| Formula | Space group | Case | Method | Electron band mass [m0] |
|---|---|---|---|---|
| strontium aluminum oxide (Sr₃Al₂O₆) | #139 | biaxial ε∥ = +1.2%, (100) plane | MS0 | 0.59 |